r²SCAN+rVV10 predicts that Ag<sub>2</sub>AuSbTe<sub>4</sub> in P2/m has a field gradient Vzz (Au) of -24.1 ×10²¹ V/m², a field gradient's asymmetry (Au) of 0.05, a quadrupole coupling size (Au) of 319 MHz and a highest NQR line (Au) of 160 MHz. r²SCAN predicts that BiTa<sub>7</sub>O<sub>19</sub> in P-6c2 (temp. 300 K) has a median speed (heat carriers along the worst direction) of 1.4 km/s. HSE06 gives a nearest-neighbor F<sub>O</sub>–N<sub>O</sub> pair in low quartz (SiO<sub>2</sub>) (remark: F_O–N_O(+1) is lower with its parts further apart) a net spin moment (charge +1) of 1 μB. r²SCAN+rVV10 with HSE06 band edges gives hexagonal NiSb(0001)/trigonal CaIr<sub>2</sub>P<sub>2</sub>(0001) (remark: this method failed a lab check: a barrier's change between two metals on one substrate) an electron barrier of 0.40 eV. r²SCAN predicts that Sc<sub>2</sub>AuGa<sub>2</sub> in P4/mbm has a quadrupole coupling size (Au) of 83.9 MHz and a highest NQR line (Au) of 41.9 MHz. HSE06 predicts that an O-on-Bi substitution (O_{Bi}) in BiAlNi2Ti2 in I-42d has a transition level above valence band (+1/0) of 0.36 eV and a transition level below conduction band (+1/0) of 0.30 eV. r²SCAN gives Fe<sub>4</sub>O<sub>5</sub>F<sub>3</sub> in P-1 a Curie Weiss temperature of -1040 K. r²SCAN+SOC gives Ge<sub>7</sub>Si<sub>25</sub> in P1 (remark: The undoped crystal's own electrons and holes change the coefficient by 10 μV/K or more up to 10¹⁸ per cm³ at 600 K and up to 10¹⁹ at 900 K, and the second set's often at heavier doping and lower temperature too. Those values hang on the gap, and on giving electrons and holes the same relaxation time. r2SCAN usually makes a gap too narrow. HSE06 gives these bands a gap of 1.03 eV) a undoped conductivity over relaxation time (300 K) of 5.8e-06 ×10¹⁸ per Ω m s.